First-principles data

Crystal, System, Theory, Remark, "Log10 of the net rate per site in s⁻¹, ignoring competing reactions (150 °C)", "Log10 of the net rate per site in s⁻¹, ignoring competing reactions (250 °C)", "Log10 of the net rate per site in s⁻¹, ignoring competing reactions (350 °C)", "Log10 of the net rate per site in s⁻¹, ignoring competing reactions (450 °C)"
amorphous SiO2 film surface with an areal OH density of 4.1/nm², "reaction O-H* + RuCp2 → O-Ru(C5H5)* + CpH (RuCp2 = bis(cyclopentadienyl)ruthenium), 1.45 nm² cell, gas at 10 Pa", transition-state theory on r²SCAN+rVV10, this method missed its lab check on sticking probabilities; includes a surface proton's move; one patch of a glass that a learned potential made; the adsorbed and transition states count from slightly different forms of the surface; the reference surface relaxed to a lower form; the slab has a lower form, -14.0, -10.5, -8.1, -6.4